First-principles data

With r²SCAN, we obtain for O10Si3SrY2 in P-1 an elastic constant (C44) of 41.5 GPa, an elastic constant (C55) of 36.7 GPa, an elastic constant (C66) of 33.5 GPa, an elastic constant (C14) of -0.4 GPa, an elastic constant (C15) of 8.1 GPa and an elastic constant (C16) of -12.1 GPa.
Calculations on C17H17FO2 in P-1 with r²SCAN+rVV10 yield an elastic constant (C24) of -1.6 GPa, an elastic constant (C25) of -0.7 GPa, an elastic constant (C26) of 4.3 GPa, an elastic constant (C34) of -0.3 GPa, an elastic constant (C35) of 0.1 GPa and an elastic constant (C36) of 0.0 GPa.
With r²SCAN+rVV10, we obtain for Zn3Sb2(NH3)12S8·2NH3 in P-1 an elastic constant (C45) of 0.1 GPa, an elastic constant (C46) of -0.4 GPa and an elastic constant (C56) of 0.6 GPa.
Calculations on Cr2Ir4Rh3 in C2/m with r²SCAN yield an elastic constant (C46) of -1.7 GPa.
With r²SCAN, we obtain for Ga6NbSc5 in C2/m an elastic constant (C11) of 165 GPa, an elastic constant (C12) of 72.7 GPa, an elastic constant (C13) of 30.2 GPa, an elastic constant (C22) of 123 GPa, an elastic constant (C23) of 73.7 GPa and an elastic constant (C33) of 184 GPa.
With r²SCAN, we obtain for CuGePt2 in Cmcm an elastic constant (C11) of 205 GPa, an elastic constant (C12) of 178 GPa, an elastic constant (C13) of 126 GPa, an elastic constant (C22) of 250 GPa, an elastic constant (C23) of 142 GPa and an elastic constant (C33) of 376 GPa.
With r²SCAN, we obtain for ordered Sr1.25Ca0.75Si in Pm an elastic constant (C46) of -1.1 GPa.
Calculations on O11Pd4Sr4 in Pm with r²SCAN yield an elastic constant (C46) of -3.4 GPa.
Calculations on Tutton's salt Rb2Ni(SO4)2·6H2O with r²SCAN+U yield an elastic constant (C11) of 41.3 GPa, an elastic constant (C12) of 21.6 GPa, an elastic constant (C13) of 24.5 GPa, an elastic constant (C22) of 49.2 GPa, an elastic constant (C23) of 15.4 GPa and an elastic constant (C33) of 44.6 GPa.
Calculations on AsSe2SnY4 in P2/m with r²SCAN+rVV10 yield an elastic constant (C46) of 19.7 GPa.
Calculations on cubic Laves phase Al2Ho with r²SCAN yield an elastic constant (C11) of 194 GPa, an elastic constant (C12) of 35.6 GPa and an elastic constant (C44) of 62.6 GPa.
Calculations on Ag4BaCa2Mg in R-3m with r²SCAN yield an elastic constant (C11) of 42.1 GPa, an elastic constant (C12) of 34.5 GPa, an elastic constant (C13) of 17.0 GPa, an elastic constant (C33) of 33.6 GPa, an elastic constant (C44) of 11.6 GPa and an elastic constant (C14) of 2.2 GPa.
Calculations on C5H8ClN3 in C2/m with r²SCAN+rVV10 yield an elastic constant (C11) of 35.8 GPa, an elastic constant (C12) of 14.6 GPa, an elastic constant (C13) of 10.3 GPa, an elastic constant (C22) of 38.2 GPa, an elastic constant (C23) of 11.3 GPa and an elastic constant (C33) of 16.0 GPa.
Calculations on InLa2O6Pd in P21/c with r²SCAN yield an elastic constant (C11) of 217 GPa, an elastic constant (C12) of 133 GPa, an elastic constant (C13) of 119 GPa, an elastic constant (C22) of 210 GPa, an elastic constant (C23) of 115 GPa and an elastic constant (C33) of 239 GPa.
Calculations on Ba4PbS5 in I4 with r²SCAN+rVV10 yield an elastic constant (C16) of -13.8 GPa.
Calculations on Ga4HfNi2Sc in Amm2 with r²SCAN yield an elastic constant (C44) of 65.2 GPa, an elastic constant (C55) of 89.7 GPa and an elastic constant (C66) of 124 GPa.